[r2SCAN+rVV10 on r2SCAN geometries] interstitially incorporated Ru in amorphous Nb2O5, charge q = +1, EF − E_VBM = Eg/2, mean of the per-cell minimum-energy sites (remark: not checked against measurements; a learned potential made the glass; charge or spin leaves the guest in some cells): insertion energy relative to bulk Ru = 0.63 eV, solution energy relative to an isolated Ru atom = -6.04 eV
[PBEsol on rescaled r2SCAN geometries] cubic ruthenium monoaluminide (RuAl) in No. 221, N in an interstitial position (N_i), lowest-energy site, N coordinated by 2 Al and 4 Ru, relative to gas-phase N2 (remark: not checked against measurements): energy of solution ΔE_sol (ZPE not included) = 0.39 eV, solution energy including r2SCAN zero-point energy = 0.42 eV
[r2SCAN on r2SCAN+rVV10 geometries] amorphous SiO2, one triplet O2 molecule, at one cell's lowest site, centred 2.94 Å from the nearest atom of the undisturbed glass, closest contact O to O 2.97 Å (remark: not checked against measurements; a learned potential made the glass; the search can miss sites where the gas takes an electron or reacts): solution energy (relative to the free gas, negative if bound) = -0.07 eV
[PBE0-D3(BJ) on r2SCAN+rVV10 geometries] porous OSG low-k dielectric (SiCOH) with Si:CH3 = 3:2 (represented by Si27C18O45H54), one Kr atom, lowest-energy site in one cell, centered 3.05 Å from the nearest atom of the pristine glass, shortest contact Kr–H 3.11 Å (remark: not checked against measurements; the glass is a bond-switching model): solution energy (relative to the free gas, negative if bound) = -0.23 eV
[r2SCAN+rVV10] ZrO2 with an amorphous structure, one H2 molecule, lowest-energy site in one cell, centered 2.37 Å from the nearest atom of the pristine glass, shortest contact H–O 2.31 Å (remark: not checked against measurements; a learned potential made the glass; for the intact gas, which may also react with the glass): solution energy (relative to the free gas, negative if bound) = 0.05 eV, change in zero-point energy on dissolution = 0.16 eV
[rev-vdW-DF2 on r2SCAN+rVV10 geometries] hydrogen-free silicon oxycarbide glass with 9 atomic percent carbon (simulated as Si42C10O64), one H2O molecule, lowest-energy site in one cell, centered 2.31 Å from the nearest atom of the pristine glass, shortest contact H–O 1.82 Å (remark: not checked against measurements; the glass is a bond-switching model; for the intact gas, which may also react with the glass): solution energy (relative to the free gas, negative if bound) = -0.74 eV
[PBE0-D3(BJ) on r2SCAN+rVV10 geometries] Si4O5N2 with an amorphous structure, one HF molecule, lowest-energy site in one cell, centered 2.69 Å from the nearest atom of the pristine glass, shortest contact H–N 1.73 Å (remark: not checked against measurements; a learned potential made the glass; for the intact gas, which may also react with the glass): solution energy (relative to the free gas, negative if bound) = -0.50 eV
[r²SCAN] trigonal tantalum heminitride (Ta2N) in No. 162, O in an interstitial position (O_i), lowest-energy site, O coordinated by 6 Ta and 2 N, relative to gas-phase O2 (remark: not checked against measurements): energy of solution ΔE_sol (ZPE not included) = -1.78 eV, solution energy E_sol including zero-point energy = -1.75 eV